Simulation summary

Formula; Symmetry; Case; Functional; Theoretical band gap [eV]
(110) tetragonal Ir₄CoAl₅ surface; P4/mmm; 4.2 Å thin film; HSE12s; 0.0